First-principles data

formula; space group; theory; remark; result
VPdCoNi; Pmmm; HISS; -; calculated bandgap energy 0.00 eV
AgCu5; P-62m; PET-MAD-S 1.6 (machine-learned potential); without LO-TO splitting; top zone-centre optical mode 233 1/cm
In₄Se₃ (tetraindium triselenide); Pnnm; N12; doubtful: it includes the strain energy of another functional's geometry; formation energy from the elements -0.32 eV per atom
ScCa2TaO6; Fm-3m; HSE; -; effective mass of electrons 0.54 m_e